First-principles data

Mo₂VN₃ (P6̄m2), +1.6% (112̄0) biaxial strain / GGA-PBEsol / near-Fermi-level density of states (DOS, window half-width ≈ 0.4 eV) 0.501 states/eV per atom / strain energy 11.06 meV/atom / average in-plane stress (tensile positive) 12.00 GPa
CaHBO₃ (P2₁/c), +2% (001) biaxial strain / MACE-MPA-0 (machine-learned potential) / strain energy 3.152 meV/atom / average in-plane stress (tensile positive) 2.246 GPa
WVN₂ (Imm2), [100] axis strained uniaxially by -2% / GGA-PBEsol / near-Fermi-level density of states (DOS, window half-width ≈ 0.2 eV) 0.480 states/eV per atom / mean Fermi velocity ⟨vF⟩ 4.298 10⁵ m/s / strain energy 7.745 meV/atom / uniaxial stress (tension positive) -13.66 GPa
MoW₂O₉ (Cmmm) / GGA-PBEsol / average volume per atom 15.1 Å³/atom